DFT results

rhombohedral LiMn2ReO6 in R3 | r²SCAN | ΔH_f: -1.96 eV/atom